[scalar-relativistic PBE0] single gas-phase pair of neutral Br and Ag atoms, ΔE = E_pair − ΣE_atom, lowest electronic state identified (remark: not checked against measurements): two-body interaction energy at 1.3 Å separation = 44.73 eV, two-body interaction energy at 1.4 Å separation = 27.98 eV, two-body interaction energy at 1.5 Å separation = 17.06 eV, two-body interaction energy at 1.6 Å separation = 9.857 eV, two-body interaction energy at 1.8 Å separation = 1.966 eV, two-body interaction energy at 2 Å separation = -1.364 eV
[ωB97M-V//r2SCAN+rVV10] Hf(MeCp)2Me(OMe) adsorbed on Si0.5Ge0.5(100)-(2×1), with one H on each dimer atom, molecular adsorbate, areal density 0.41 nm⁻² (remark: not checked against measurements; one random arrangement of the alloy): binding energy to the surface (negative if bound) = -0.82 eV